Calculated properties

The band of the skeletal bend at N bonded to two C and Hf (mixed with the skeletal bend at Hf bonded to N and three O; one mode per cell) at the reacting site after the step (O)2Hf(NEtMe)2* + H2O → (O)2Hf(NEtMe)(OH)* + HNEtMe (earlier: Hf(NEtMe)4 binds at O-H and loses NEtMe as HNEtMe, then the grafted group loses NEtMe as HNEtMe to another O-H) on amorphous SiO2 surface carrying 4.1 × 10¹⁴ OH/cm² (A_cell = 1.5 nm²) was studied in rev-vdW-DF2 (remark: not checked against measurements; one small patch, and a learned potential made the glass; the product may have lower forms), where its IR intensity per cell from the dynamic dipole normal to the surface equals 2.3 km/mol.